At the HSE06 level, YCo2P2 (I4/mmm) shows an E_form of -1.03 eV/atom.

According to PBEsol, cubic GaCuIrTi (F-43m) has an E_form of -0.51 eV/atom.

According to AM05, tetragonal GaPtLaAg2 (I4mm) (remark: doubtful: it includes the strain energy of another functional's geometry) has an E_form of -0.51 eV/atom.

According to PBEsol, tetragonal Cu4BP (P4/mmm) has an E_form of 0.12 eV/atom.

According to PBEsol, HgCd3Te4 (I-42m) has an E_form of -0.32 eV/atom.

At the vdW-DF2 level, V6Mo3MnCr2 (Cmmm) shows an E_form of -0.11 eV/atom.

According to WC, FeCN2 (R-3m) (remark: doubtful: it includes the strain energy of another functional's geometry) has an E_form of 0.07 eV/atom.

At the PBEsol level, chalcopyrite InAuTe2 shows an E_form of -0.17 eV/atom.

At the HSE06 level, Pb5SnSe3Te3 (P3m1) shows an E_form of -0.49 eV/atom.

According to MS2, tetragonal Zr2N (I4_1/amd) (remark: doubtful: it includes the strain energy of another functional's geometry) has an E_form of -1.34 eV/atom.

According to HSE06, CoNiIn2 (P4/mmm) (remark: doubtful: the cell isn't fully relaxed) has an E_form of -0.11 eV/atom.

At the r²SCAN+SOC level, monoclinic Al3InN3As (Pm) shows an E_form of -0.81 eV/atom.

At the PBEsol level, C5Si3 (Amm2) shows an E_form of 0.75 eV/atom.

According to MS-PBEl, CuInBr4 (I-4) (remark: doubtful: it includes the strain energy of another functional's geometry) has an E_form of -0.62 eV/atom.

At the PBEsol level, tetragonal Ga2PdLaSi (I4mm) shows an E_form of -0.80 eV/atom.

According to PBEsol, Na2AgAuS2 (P-6m2) has an E_form of -0.55 eV/atom.

At the r²SCAN+rVV10 level, orthorhombic AuC4N3 (Ima2) (remark: doubtful: it includes the strain energy of another functional's geometry) shows an E_form of 0.58 eV/atom.

At the PET-MAD-S 1.6 (machine-learned potential) level, tetragonal GaCuSiSe4 (I-4) shows an E_form of -0.55 eV/atom.

According to r²SCAN+D3(BJ), cubic AlNaCs2H6 (Fm-3m) has an E_form of -0.36 eV/atom.

At the r²SCAN+D3(BJ)-ATM level, K2AuCuSe2 (C2/m) shows an E_form of -0.82 eV/atom.

At the rSCAN level, tetragonal Ti2CuAs3 (P-4m2) shows an E_form of -0.62 eV/atom.

According to r²SCAN+rVV10, rhombohedral thallium tin triiodide (R-3) has an E_form of -0.81 eV/atom.

At the PET-OMat-S (machine-learned potential) level, tetragonal ZnHfCd (I4mm) shows an E_form of -0.08 eV/atom.

At the r²SCAN+D3(BJ) level, orthorhombic Bi2OS2 (Ibam) (remark: doubtful: it includes the strain energy of another functional's geometry) shows an E_form of -0.74 eV/atom.

According to revTPSS, CaMgTi2O6 (R3) (remark: doubtful: it includes the strain energy of another functional's geometry) has an E_form of -3.05 eV/atom.

According to MACE-MPA-0 (machine-learned potential), tetragonal RuNiZr4 (I422) has an E_form of -0.35 eV/atom.

According to HSE06, TaS (P63/mmc) has an E_form of -0.81 eV/atom.

According to vdW-DF-cx, YScAg4 (C2/m) has an E_form of -0.33 eV/atom.

According to PBEsol, orthorhombic WNbCN (Pmn2_1) has an E_form of -0.70 eV/atom.

According to LDA, Y2TiNbGe2 (P-4m2) has an E_form of -0.75 eV/atom.

According to TM, orthorhombic SnCdAsSb (I2_12_12_1) (remark: doubtful: it includes the strain energy of another functional's geometry) has an E_form of 0.01 eV/atom.

At the PBEsol level, rhombohedral NbTaC2 (R3m) shows an E_form of -0.60 eV/atom.